Calculated properties

formula & space group & system & functional & remark & result \\
\hline
TiMoCo5Pt & Pmm2 & - & r2SCAN & - & V/N 11.8 Å³ per atom \\
intermetallic Rh8Co & I4/mmm, No. 139 & at 8 GPa & PET-OMat-S (machine-learned potential) & - & V/N 13.3 Å³ per atom \\
Ag2BiTlSe4 & C2/m & - & r2SCAN & - & calculated band gap 0.00 eV \\
ScTiTaO6 (scandium titanium tantalum oxide) & P-31c, No. 163 & - & HSE06 & - & calculated band gap 4.56 eV \\
ordered Cu2Sn0.5Ge0.5Te3 & Cm, No. 8 & - & BEEF-vdW & - & density of states N(E) averaged over approximately E_F ± 0.4 eV 0.228 states/eV per atom \\
ordered Ba0.25Sr0.5Ca0.25Hf0.5Ti0.5O3 & R3m, No. 160 & - & r2SCAN & doubtful: the result may have an error that comes from the set-up or the analysis & CBM effective mass 0.98 m_0 \\
scheelite-type WBaO4 & - & - & PBEsol & - & V/N 16.6 Å³ per atom \\
intermetallic ScPdGa & P6_3/mmc, No. 194 & - & SCAN+rVV10 & - & calculated band gap 0.00 eV \\